Calculations on Ge3C (No. 187) with MACE-MPA-0 (machine-learned potential) yield a bulk modulus B_0 of 57 GPa. Calculations on a 2D form of molybdenum trisulfide (uniaxially strained by +0.75% along a shortest lattice vector) with HSE06 hybrid DFT (remark: doubtful: the cells may differ in a second way, such as a distortion that only some of them made, so their differences needn't come from the stated change) yield a computed minimum direct band gap of 2.180 eV.